Simulation summary

r²SCAN predicts that the (112) surface of NbMo7 in P4/mmm has an E_surf of 3.0 J/m^2.
r²SCAN gives the (10-10) facet of hexagonal GaZr4N3 in P6_3/mmc an E_surf of 1.7 J/m^2.
r²SCAN gives the (100) facet of orthorhombic Cu2InGaPb4 in Ima2 an E_surf of 0.3 J/m^2.
r²SCAN gives the (101) facet of monoclinic LiPr2TaO6 in P2_1/c an E_surf of 1.1 J/m^2.
r²SCAN gives the (312) surface of LiMg11Zn4Te16 in I-42m an E_surf of 0.4 J/m^2.
r²SCAN predicts that the (001) surface of V2TeO7 in P212121 has an E_surf of 0.2 J/m^2.
r²SCAN gives the (010) surface of ZnAlAsTe in Pmn21 an E_surf of 0.5 J/m^2.
r²SCAN gives the (001) facet of tetragonal Ti2RuPd2 in I4/mmm an E_surf of 1.8 J/m^2.
r²SCAN gives the (100) facet of monoclinic Pb8Ti15MoO40 in Cm (remark: may be polar) an E_surf of 0.5 J/m^2.
r²SCAN gives the (110) surface of Rb3ScAs2 in Ibam an E_surf of 0.3 J/m^2.
r²SCAN predicts that the (151) facet of orthorhombic HfTaB3 in Cmcm has an E_surf of 3.3 J/m^2.
r²SCAN gives the (11-1) facet of triclinic Sn7Nb12O44 in P-1 an E_surf of 1.1 J/m^2.
r²SCAN gives the (001) facet of tetragonal AlZr2SiTe2 in P-4m2 an E_surf of 0.1 J/m^2.
r2SCAN+U gives the (010) facet of monoclinic Li2FeAlO4 in Pc an E_surf of 1.4 J/m^2.
r²SCAN predicts that the (211) facet of cubic Hf3GeO8 in P-43m has an E_surf of 1.6 J/m^2.
r²SCAN predicts that the (221) facet of cubic Pt3Sb in Pm-3m (remark: perhaps lowered by a distortion) has an E_surf of 0.6 J/m^2.
r²SCAN predicts that the (10-10) facet of hexagonal Sc2Zr2Mn3Fe3Ru2 in P-6m2 has an E_surf of 1.9 J/m^2.
r2SCAN+rVV10 gives the (120) facet of orthorhombic HgCd3Te2Se2 in Pmn2_1 an E_surf of 0.3 J/m^2.
r2SCAN+rVV10 predicts that the (131) surface of SrPb2Bi in Cmcm has an E_surf of 0.5 J/m^2.
r²SCAN predicts that the (10-12) facet of trigonal ScHf2N in P3m1 has an E_surf of 1.9 J/m^2.
r²SCAN gives the (10-14) facet of rhombohedral ScInAl2O6 in R3 (remark: may be polar) an E_surf of 1.8 J/m^2.
r²SCAN gives the (331) facet of cubic NiGaSb in F-43m (nonmagnetic calculation) an E_surf of 0.8 J/m^2.
r²SCAN gives the (10-11) facet of hexagonal ZrVZn4 in P6_3mc an E_surf of 1.8 J/m^2.
r2SCAN+rVV10 gives the (100) facet of triclinic TlBi15O8F32 in P1 an E_surf of 0.5 J/m^2.
r²SCAN gives the (201) surface of Ce2Ta2C3 in Cmmm an E_surf of 1.1 J/m^2.
PBEsol predicts that the (001) surface of ZrTaIr2SnSb in P-4m2 (remark: may be polar) has an E_surf of 2.2 J/m^2.
LDA predicts that the (0001) surface of Hf4Cd3PbN2 in P-3m1 has an E_surf of 0.7 J/m^2.
r²SCAN predicts that the (211) facet of cubic RbTaO3 in Pm-3m (remark: may be polar) has an E_surf of 2.1 J/m^2.
r²SCAN gives the (101) facet of tetragonal K2CdSnO4 in I-4 an E_surf of 0.7 J/m^2.
r²SCAN gives the (2-21) surface of Ni11Fe2O14 in P-1 an E_surf of 1.1 J/m^2.
r²SCAN gives the (201) facet of pyrite-type NiP2 (nonmagnetic calculation) an E_surf of 1.5 J/m^2.
LDA gives the (010) facet of orthorhombic Ta5MoTe4 in Cmmm an E_surf of 0.1 J/m^2.